First-principles data

compound	space group	method	result
Ca3Pt2Si4	C2/m	r2SCAN	DOS at EF with SOC 0.38 per eV per atom; binding energy per atom relative to free atoms (SOC included) 4.74 eV atom⁻¹
TiTa2Mo5	#139	r2SCAN	DOS at EF with SOC 0.66 per eV per atom